{"compound": "alpha-quartz silica", "space_group": "P3221", "system": "C_Si-Cu_i associate, in its lowest form at each charge", "method": "HSE06", "remark": "the supercell may bias an open shell's anisotropy; it may have changed its form; not checked against measurements", "CTL (+2/+1) referenced to the valence band edge, +2% in-plane biaxial strain on (001) [eV]": 2.174}